Computed values

compound & space group & functional & volume [Å³/atom] \\
\hline
K2ThCu2S4 & C2/m & PET-OMat-S (machine-learned potential) & 23.4 \\
211 MAX phase Hf2AlC & - & PET-OMat-S (machine-learned potential) & 16.7 \\